Compound  Space group  System  Theory  Remark  Result
bare (0001)-oriented ruthenium surface  -  ordered monolayer of the alkyne C20H38 (R-C≡CH → RCC* + ½ H2, R = octadecyl), 4.54 molecules/nm², 2 per cell  rev-vdW-DF2  this kind of calculation missed its lab check; such changes were mostly too negative  work function difference (coated minus uncoated) -1.37 eV
gaseous GeFCl3  -  name: trichlorofluorogermane  binary-encounter-Bethe (BEB) theory on Hartree-Fock orbitals with an ωB97M-V threshold  not checked against measurements  electron-impact TICS at 15 eV 0.669 Å²; electron-impact TICS at 20 eV 3.27 Å²; electron-impact TICS at 30 eV 7.27 Å²; electron-impact TICS at 50 eV 10.8 Å²; electron-impact TICS at 70 eV 11.7 Å²; electron-impact TICS at 100 eV 11.5 Å²
α-cristobalite SiO2(101) with 4.9 Q³ silanols/nm²  -  surface O atom (bonded to Si, and to Hf of the adsorbate; 0.3 Å below the adsorbate-free surface's top heavy atom) beside the adsorbed product of the step Hf-O-H* + SiH(NMe2)3 → Hf-O-SiH(NMe2)2* + HNMe2 (earlier: HfCl4 binds at O-H and loses Cl as HCl, then H2O replaces the grafted group's Cl with OH, releasing HCl (three times)), 0.61 nm⁻² coverage  r2SCAN on r2SCAN+rVV10 geometries  the product may have lower forms  ground-state Bader charge of O -1.46 e; Bader charge on O in the core-hole state, including the charge of the hole -0.83 e
B2 ScCu  Pm-3m, cubic  relaxed using the r2SCAN functional  r2SCAN + Boltzmann transport with a constant mean free path  this method missed its lab check; the bands' parts of the mean Hall coefficient nearly cancel, so unequal scattering could change even its sign  ordinary R_H (295 K, B → 0) 0.298 ×10⁻¹⁰ m³/C
tBuOH adsorbed on Si0.5Ge0.5(100)-(2×1), with one H on each dimer atom  -  molecular adsorption, coverage 0.82 nm⁻²  r2SCAN+rVV10  not checked against measurements; one random arrangement of the alloy; at best metastable, as a reacted form is lower in r2SCAN+rVV10  E_ad (negative values indicate attraction to the surface) -0.35 eV
gaseous TaHCl  -  name: chlorohydridotantalum  ωB97M-V without VV10//ωB97X-D3(BJ)  not checked against measurements; a ground state's spin is unsure  average static electronic dipole polarizability 10.4 Å3
one Ga atom on free-standing monolayer 1H-MoS2 with one S vacancy in the upper face  -  -  RPBE on r2SCAN+rVV10 geometries  the same calculation in r2SCAN+rVV10 missed its lab check  binding energy at the most stable site, relative to the free atom (positive = bound) 1.84 eV; saddle-point energy for permeation relative to the free atom 3.43 eV; energy relative to an adatom on the pristine sheet at its deepest site -1.09 eV; relative energy of the pass-through transition state (zero: adatom on pristine sheet) 4.19 eV
near-interface V_O, monoclinic HfO2(001) on amorphous SiO2  -  2.5 Å into monoclinic HfO2 from interface 1, site bonded to 4 Hf  HSE  one site in one model; this method missed its lab check  spacing of the (q/q−1) and (q+1/q) charge transition levels, U_eff = ε(q/q−1) − ε(q+1/q), at q = +1 -0.14 eV; spacing of the (q/q−1) and (q+1/q) charge transition levels, U_eff = ε(q/q−1) − ε(q+1/q), at q = 0 1.63 eV; spacing of the (q/q−1) and (q+1/q) charge transition levels, U_eff = ε(q/q−1) − ε(q+1/q), at q = -1 0.41 eV